1. LaOTe2 (Cmcm, #63): r2SCAN+rVV10 B0 50 GPa